DFT results

When the reaction Si-O + H2 → Si-H + H-O of one molecule with one Si-O bond in phosphosilicate glass with one P to eight Si (modelled as Si32P4O74) (at one 1.63 Å bond picked for a low transition state, with the attacked Si bonded to 4 O, and the leaving O to 2 Si at an angle of 132° to the bond) is calculated with PBE0-D3(BJ) on r2SCAN+rVV10 geometries (remark: the same calculation in r2SCAN+rVV10 missed its lab check on reaction energies; the glass is a bond-switching model), the reaction energy (from the free gas and the empty glass, negative if favourable) is 0.73 eV.
We ran HSE06 (relaxed in HSE06) on interstitial O in amorphous In-Ga-Zn oxide (In:Ga:Zn = 3:2:1) (at a site where it rests at charge 0 as a peroxide ion, with O bonded to In at 2.10 Å, In at 2.12 Å, and O bonded to Zn at 2.18 Å, In at 2.21 Å, Fermi level at the conduction band minimum, against ½O2) (remark: a learned potential made the glass; not checked against measurements, and a related check on crystals missed; one site in one model) and found that its formation energy (charge 0) is 0.82 eV and its formation energy (charge -2) is -0.89 eV.
When one H2O molecule in hydrogenated amorphous silicon carbide (SiC:H) with 42% H (modelled as Si40C44H60) (at one cell's bottleneck, centred 1.56 Å from the nearest atom of the undisturbed glass, closest contact H to H 1.37 Å) is calculated with r2SCAN+rVV10 (remark: not checked against measurements; the glass is a bond-switching model), the barrier to permeation (highest point of the easiest path through the glass, relative to the free gas) is 1.22 eV, the barrier to diffusion (highest point of the easiest path through the glass, relative to the lowest site) is 1.51 eV and the zero-point correction to the barrier to permeation is 0.09 eV.
We ran RPBE//rev-vdW-DF2 on SiH₂Cl₂(ads) → SiH₂Cl(ads) + Cl(ads) on NbSi₂(10-12) (Si termination, I precoverage 5.2 nm⁻²) (1.53 nm² cell) (remark: not checked against measurements; the surface itself rearranges) and found that its reaction energy (each species adsorbed separately) is -0.42 eV.
We ran r2SCAN+rVV10 on the etch step (*Si)SiH2(OH) + HCl(g) → *SiH + SiH2Cl(OH)(g) (HCl breaking the last Si-Si back bond) on H/Si(111) at a coverage of one H on every top-layer Si atom (1.15 nm² cell) and found that its zero-point correction to the activation barrier (from the adsorbed state) is -0.05 eV, its zero-point correction to the transition-state energy (relative to the separated reactants) is 0.00 eV, its zero-point correction to the adsorption energy before reaction is 0.05 eV and its zero-point correction to the reaction energy (from the separated reactants to the separated products) is 0.05 eV.
We ran HSE06 (relaxed in HSE06) on F occupying the oxygen site in underdense a-InGaZnO₄ (ρ = 5.53 g cm⁻³) (at an O site originally bonded to Ga at 1.81 Å, Ga at 1.90 Å, In at 2.14 Å, Fermi level at the conduction band minimum, against ½F2 and ½O2) (remark: a learned potential made the glass; not checked against measurements; one site in one model) and found that its formation energy (charge +1) is -1.11 eV.
We ran r2SCAN+rVV10 on HfI₄ on a-SiO₂ with 2.1 Me3SiO and 2.1 OH per nm² (coverage 0.69 per nm², intact) (remark: distant slab atoms move, so it may depend on the cell's size; one small patch, and a learned potential made the glass; the surface is metastable, as it has a lower form) and found that its shortest bond from adsorbate Hf to surface O is 2.30 Å and its largest change in Hf-I bond length on adsorption is 0.140 Å.
When a C atom (bonded to H and 2 C, and to Mo of the surface; C-C 1.43 to 1.45 Å, C-surface Mo 2.53 Å) of intact adsorbed pyridine on adsorbate-free Mo (110) facet (coverage 0.89 per nm²) is calculated with PBEsol ΔSCF on r2SCAN+rVV10 geometries (remark: not checked against measurements), the core-level C 1s binding-energy shift (relative to C bonded to H and 2 C in gaseous pyridine, 1.39 and 1.39 Å from its heavy neighbours, after adding the adsorbate-free surface's work function) is -1.69 eV.
We ran r2SCAN+rVV10 on an N atom (bonded to 2 C and Si) of gaseous trimethyl(pyrrolidino)silane (SiMe3(NC4H8)) (isolated molecule) and found that its shortest bond length N-C is 1.46 Å, its longest bond length N-C is 1.47 Å and its bond length N-Si is 1.72 Å.
When substitutional Ga at the Ta site 4.0 Å below the Al-terminated Al₃Ta(110) surface (Ga relaxes off the site) is calculated with rev-vdW-DF2 (remark: this method missed its lab check on pure metals), the substitution energy (Ga taken from gaseous GaH3 minus 3/2 H2, Ta returned to solid Ta) is 0.43 eV.
We ran r2SCAN + SOC on ZrCu₂Cd (Fm-3m, #225) (r2SCAN structure) and found that its ballistic conductance per area (across the (001) plane) is 0.449 ×10¹⁵ S/m², its ballistic conductance per area (across the (110) plane) is 0.472 ×10¹⁵ S/m² and its ballistic conductance per area (across the (111) plane) is 0.490 ×10¹⁵ S/m².
When vacancy-compensated Gd-doped HfO₂ (monoclinic, P21/c) with 6.25% Gd on cation sites and 1.56% vacancies on O sites (clamped to the polar phase's (001) plane at +1% biaxial strain, in its own lowest orientation, one quasi-random Hf30Gd2O63 cell) is calculated with r2SCAN+rVV10, the effective coordination number of Gd is 6.8, the mean bond length of Gd is 2.297 Å, the effective coordination number of Hf is 6.6, the mean bond length of Hf is 2.130 Å, the effective coordination number of O is 3.4 and the mean bond length of O is 2.136 Å.